crystal & space group & method & remark & normalized volume derivative of the magnetic moment, (V/M)(dM/dV) & modulus of hydrostatic compression [GPa] \\
\hline
Sn5Co6Dy3 & Immm & DFT (r2SCAN) & 4f moments left out & 1.16 & 102 \\
TbTiSi & P4/nmm & DFT (r2SCAN) & 4f moments left out & 0.48 & 92.8 \\
Al28V & I-43m & DFT (r2SCAN) & - & 1.60 & 86.6 \\
Ba2CoIr3O12 & C2/m & r2SCAN+U & - & 2.75 & 116 \\
ZnCr4GeC2 & P-6m2 & DFT (r2SCAN) & - & 1.36 & 122 \\
AgPt2Pd8 & C2/m & DFT (r2SCAN) & - & 3.46 & 185 \\
Ca3Fe2Ge4 & C2/m & DFT (r2SCAN) & - & 0.64 & 59.2 \\
Ir2MgO6 & P321 & DFT (r2SCAN) & - & 3.14 & 226 \\
In2AuLa6 & P-62m & DFT (r2SCAN) & - & 3.77 & 36.1 \\
Au3MnBa2Sb4 & P-4m2 & r2SCAN+rVV10 & - & 0.28 & 67.2 \\
Ga3Ir4Mn & Pmmm & DFT (r2SCAN) & - & 0.42 & 239 \\
Fe2La3P2N3 & I4/mmm & DFT (r2SCAN) & - & 3.13 & 157 \\
Ti4CrSb2 & I4/mcm & DFT (r2SCAN) & - & 15.8 & 77.8 \\
Ni8Ti & I4/mmm & DFT (r2SCAN) & - & 1.70 & 212 \\
HfMn2B2 & I4/mmm & DFT (r2SCAN) & - & 2.22 & 177 \\
Ag5OF5 & C2/m & DFT (r2SCAN) & - & -0.20 & 64.3 \\
IrAlNiO6 & P-31c & r2SCAN+U & - & 0.76 & 153 \\
ScBa8 & I4/mmm & DFT (r2SCAN) & - & 0.73 & 8.8 \\
MgVB14 & Imma & DFT (r2SCAN) & - & 1.49 & 202 \\
AgMnSe2 & R3m & DFT (r2SCAN) & - & 0.53 & 60.5 \\
Ni3Dy2B6 & Cmmm & DFT (r2SCAN) & 4f moments left out & 4.62 & 198 \\
In2AuBa8 & C2/m & DFT (r2SCAN) & - & 1.66 & 15.0 \\
TbMnSi & Pnma & DFT (r2SCAN) & 4f moments left out & 0.67 & 82.9 \\
NiFe7 & Im-3m & DFT (r2SCAN) & - & 0.41 & 191 \\